Computed values

adsorbed atomic I on Si-terminated NbSi<sub>2</sub>(10-12)
functional: optB88-vdW//rev-vdW-DF2
remark: the same calculation in rev-vdW-DF2 missed its lab check
E<sub>ads</sub> (negative if bound): -2.77 eV
formation energy relative to HI(g) and H<sub>2</sub>(g): -1.69 eV

Si<sub>3</sub>N<sub>4</sub> in the amorphous state, reaction Si-N + HCl → Si-Cl + H-N of one molecule with one Si-N bond, one bond chosen as representative, 1.68 Å long, coordination 4 N at the attacked Si and 3 Si at the leaving N, angles to the bond at that N 126° and 137°
functional: PBE0-D3(BJ) on r2SCAN+rVV10 geometries
remark: a learned potential made the glass; the molecule splits at another bond first; the attacked bond doesn't fully break
calculated Γ-point band gap of the product supercell: 5.09 eV

4H-SiC [P6<sub>3</sub>mc], O at an interstitial site paired with N at an interstitial site, 4H polytype, charge +1, Cs symmetry, local vibrational mode: the 4th highest of 5 found about its light atoms
functional: r2SCAN meta-GGA
remark: may lie within the host's longitudinal optical band
KE(defect N)/KE(mode): 0.03
fraction of the mode's kinetic energy on a C atom 1.44 Å from the defect's N atom: 0.03

polar o-phase of Hf<sub>0.25</sub>Zr<sub>0.75</sub>O<sub>2</sub> (Pca2₁), fully relaxed, single Zr<sub>24</sub>Hf<sub>8</sub>O<sub>64</sub> SQS
functional: r2SCAN meta-GGA
average low-frequency dielectric constant at constant strain: 24.7
low-frequency dielectric constant along [100], the long axis, at constant strain: 21.2
static dielectric constant along b at fixed strain: 26.9
clamped static relative permittivity along the polar axis c: 26.0

amorphous InGaZnO4 (cooled at 270 K/ps), In atom (bonded to 5 O; 3.71 Å from the defect) at interstitial H (charge +1; as a hydroxyl; nearest metals Ga at 2.5 Å, In at 2.7 Å, Zn at 3.0 Å, In at 3.2 Å and Ga at 3.6 Å)
functional: r2SCAN meta-GGA
remark: such values missed their lab check, which had only other elements; a learned potential made the glass
¹¹⁵In C_Q: -169 MHz
asymmetry parameter of the nuclear quadrupole interaction: 0.84

CHCC(CH)CHC* fragmentation step giving CHCCHC* + CHC* on an Ru(10-15) slab
functional: harmonic transition-state theory on r2SCAN+rVV10//rev-vdW-DF2
remark: the same calculation in rev-vdW-DF2 missed its lab check on barriers
200 °C forward rate constant, log10(k/s⁻¹): 9.4
300 °C forward rate constant, log10(k/s⁻¹): 10.1
400 °C forward rate constant, log10(k/s⁻¹): 10.6
log10 of the reverse reaction rate per site in s⁻¹ at unit coverages and 300 °C: 0.3

W-substituted C54-TiSi<sub>2</sub>(131) (one Ti site, 0.6 Å below the Si/Ti-terminated surface), indices refer to a cell with a < b < c
functional: BEEF-vdW on rescaled rev-vdW-DF2 geometries
remark: the same calculation in rev-vdW-DF2 missed its lab check on pure metals
W_Ti defect formation energy with chemical potentials from solid W and solid Ti: 0.55 eV
impurity segregation energy, E(this site) − E(same site type 4.6 Å deep): 0.01 eV

beta-Ga<sub>2</sub>O<sub>3</sub> [C2/m], O vacancy paired with C substituting for O, charge +1, spin 1/2, on the O site with 3 Ga at a mean 1.91 Å and the O site with 4 Ga at a mean 2.01 Å, about Cs symmetry, nucleus: Ga with 4 O at 1.79 to 2.04 Å, part of the defect, 4.96 Å from the atom with the most spin
functional: HSE06 hybrid DFT
remark: this charge is never the stable one; the isotropic part lacks core polarization
isotropic hyperfine parameter a(⁶⁹Ga): 0.08 MHz
axial hyperfine coupling constant b of ⁶⁹Ga (with A∥ = a + 2b): 0.14 MHz

gas-phase reaction [Y(tBu)3]2 → 2 Y(tBu)3
functional: a collision-limit estimate on ωB97M-V//PBE0-D3(BJ)
remark: not checked against measurements
upper-bound log10 k(p→∞) at 200 °C, with k in s⁻¹: 0.7
upper-bound log10 k(p→∞) at 300 °C, with k in s⁻¹: 4.3
upper-bound log10 k(p→∞) at 400 °C, with k in s⁻¹: 6.8

ferroelectric orthorhombic HfO<sub>2</sub>, migration of the Cu interstitial, path: the lowest for long-range travel along one line, charge +1
functional: r2SCAN meta-GGA
remark: not checked against measurements
migration barrier at a hydrostatic volumetric strain of -1.5%: 1.175 eV
migration barrier at a hydrostatic volumetric strain of +1.5%: 1.044 eV
migration energy at -2% biaxial strain in the (001) plane: 1.269 eV
migration energy at +2% biaxial strain in the (001) plane: 0.922 eV
hopping barrier at ε = -1% under uniaxial stress σ ∥ [100]: 1.175 eV
hopping barrier at ε = +1% under uniaxial stress σ ∥ [100]: 1.045 eV

a-SiO<sub>2</sub> (4.1 OH/nm²), bis(ethylbenzene)molybdenum adsorbed on a full inhibitor layer of trimethoxy(propyl)silane (bound by Si(nPr)(OMe)3 + H* → SiC5H13O2* + CH4O; 2.8 per nm²), less one molecule per cell,, supercell area 1.45 nm², p<sub>gas</sub> = 10 Pa
functional: transition-state theory on HSE06-D3(BJ)//r2SCAN+rVV10
remark: not checked against measurements; one patch of a glass that a learned potential made; the slab has a lower form; with estimated vibrations
log10 of the equilibrium site occupancy (fraction of sites) by the intact molecule at 250 °C, neglecting reactions: -6.5

SiCl<sub>4</sub>/W<sub>2</sub>N(001) (clean surface, tetragonal β-Mo<sub>2</sub>N-type phase), coverage 0.68 per nm², reacted: split into Si (on W) and 4 × Cl (on W), 4 Si-Cl bonds opened
functional: vdW-DF2
remark: the same calculation in r2SCAN+rVV10 missed its lab check; the clean slab has a lower form in this method; the surface is metastable, as it has a lower form; other products may be lower
energy change on reactive adsorption of the gas-phase molecule (negative if exothermic): -5.17 eV

the reaction CpH* → (Cp)* + H* on Al/Ni-terminated NiAl(110)
functional: optB88-vdW//rev-vdW-DF2
remark: not checked against measurements
ΔE of reaction with adsorbates at infinite separation: -0.22 eV

F-covered Si(001)-2×1, reaction H2(g) + F* → H* + HF(g) (exchange with a surface group; the two bonds swap partners) at a surface Si atom, 2.36 nm² cell
functional: r2SCAN+rVV10
remark: not checked against measurements
barrier height referenced to the adsorbed state: 2.05 eV
apparent activation energy (TS relative to the separated reactants): 1.98 eV
E<sub>b</sub>,rev referenced to the adsorbed products: 1.44 eV
ΔE‡_overall, largest rise from any state to a subsequent one, desorption step included: 2.05 eV

m-ZrO<sub>2</sub>, native O interstitial paired with H at an interstitial site, charge 0, spin 1/2, about C1 symmetry, nucleus: Zr with 8 O at 2.10 to 2.40 Å, 2.21 Å from the atom with the most spin
functional: r2SCAN on HSE06 geometries
remark: this charge is never the stable one
atomic spin population (Voronoi partitioning): -0.009 electrons

In<sub>0.25</sub>Ga<sub>0.75</sub>N (0001) growth surface, 2×2, with N adatoms and H surface coverage, reaction Mg(C5H5)2(g) + H* → MgC5H5* + C5H6(g) (exchange with a surface group; the molecule's C atom bonds to the surface group's H atom, and the rest of the molecule stays on the surface) at a surface N adatom, 1.11 nm² surface cell
functional: rev-vdW-DF2//r2SCAN+rVV10
remark: not checked against measurements; one random arrangement of the alloy
reactant adsorption energy (negative if bound): -1.34 eV
reaction energy ΔE, separated reactants → separated products: 0.59 eV
reaction energy excluding product desorption (separated reactants to adsorbed products): -0.02 eV
desorption energy of the gaseous product: 0.62 eV